Simulation summary

Calculations on the (10-10) surface of AgCuNiSn (R-3m) (6.3 Å film) with r²SCAN yield a mean nearest-neighbour distance of 2.554 angstrom, a distance between the top and bottom atomic planes of the slab of 5.683 angstrom and a shortest interatomic distance of 2.391 angstrom.

Calculations on Y8PSe4S3 (R-3m) with r²SCAN yield a cell length a of 7.968 angstrom and a c-axis lattice parameter of 19.90 angstrom.

With PBEsol, we obtain for Pb4Li4YGdCa2 (C2/m, #12) a ΔEf of -0.54 eV per atom.

With PBEsol, we obtain for a (11-20) surface slab of Ir2YO6 (about 10 Å thick (on the ordered crystal's own axes)) (remark: not the ground state) a vacuum work function of 5.49 eV.

With DD-r2SCANH, we obtain for iron substituting for ruthenium in RuBa3NaO6 (R-3c, #167) (1 in 4) (remark: not the ground state) a calculated largest eigenvalue gap in the neighborhood of the Fermi level of 2.991 eV, a calculated energy gap between occupied and unoccupied states of 2.991 eV, a total magnetic moment per cell of 12 Bohr magnetons and a highest spin magnetic moment among all atomic sites of 2.991 Bohr magnetons.

Calculations on Ga substituting for Zn in Mg5Zn (R32) (1 in 8) with r²SCAN yield a cell length a of 5.349 angstrom, a c-axis lattice parameter of 15.13 angstrom, a mean distance between the dopant and its 12 nearest neighbours of 3.096 angstrom and a per-atom volume change ΔV/V0 of 0.202 %.

Calculations on neutral antisite bismuth on the indium sublattice (next to 4 Ag, 3 Bi and 8 In) in BiIn3Ag2 (Fmm2, #42) (36-atom cell, from the pure elements) with HSE06 (remark: doubtful: it includes the strain energy of another functional's geometry) yield an E_f of 0.35 eV.

Calculations on Al3U (Pm-3m, #221) with r²SCAN (remark: not the ground state) yield a density of electronic states g(E) within roughly 0.2 eV on either side of the Fermi level of 0.660 states/eV per atom, a spin polarisation near the Fermi level of 41.59 % and a highest spin magnetic moment among all atomic sites of 2.344 Bohr magnetons.